Simulation summary

MgZnSe2 (Aem2) by MS2 -> directional harmonic mean hole mass ⟨1/mh*⟩⁻¹ 0.421 m_0
Cl₈KNaTl₂ (No. 82), -1% axial strain in the [100] direction by DFT (r2SCAN) (remark: doubtful) -> directional harmonic mean hole mass ⟨1/mh*⟩⁻¹ 2.375 m_0
C₂H₆Hg (No. 14), external pressure of 0.5 GPa by DFT (LDA) (remark: doubtful) -> directional harmonic mean hole mass ⟨1/mh*⟩⁻¹ 2.409 m_0
CdHgMg₄S₆ (No. 10) by optB88-vdW -> directional harmonic mean hole mass ⟨1/mh*⟩⁻¹ 0.666 m_0
Pb₂S₄SnZn (No. 6), external pressure of 4 GPa by DFT (PBEsol) -> directional harmonic mean hole mass ⟨1/mh*⟩⁻¹ 0.414 m_0
Ca3In2O6 (I4/mmm) by vdW-DF-cx -> directional harmonic mean hole mass ⟨1/mh*⟩⁻¹ 0.903 m_0
karrooite (magnesium dititanate), (010) biaxial strain, ε = +0.8% by DFT (PBEsol) (remark: doubtful) -> directional harmonic mean hole mass ⟨1/mh*⟩⁻¹ 1.078 m_0
lanthanum yttriate (LaYO₃) (No. 148) by DFT (r2SCAN) -> directional harmonic mean hole mass ⟨1/mh*⟩⁻¹ 1.510 m_0
ordered Hf₀.₂₅Zr₀.₇₅Se₃ (No. 8), +3% axial strain in the [010] direction by r2SCAN+D3(BJ) -> directional harmonic mean hole mass ⟨1/mh*⟩⁻¹ 0.676 m_0, strain energy 8.009 meV/atom, axial stress under uniaxial loading (tensile positive) 3.515 GPa
C₆H₈I₄Hg₂N₂ (No. 2) by optB88-vdW (remark: doubtful) -> directional harmonic mean hole mass ⟨1/mh*⟩⁻¹ 1.666 m_0
Br₂Cl₄K₂Te (No. 139) by OFR2 -> directional harmonic mean hole mass ⟨1/mh*⟩⁻¹ 1.287 m_0
monoclinic zirconium oxide (No. 14), -1.5% axial strain in the [001] direction by DFT (r2SCAN) (remark: doubtful) -> directional harmonic mean hole mass ⟨1/mh*⟩⁻¹ 2.934 m_0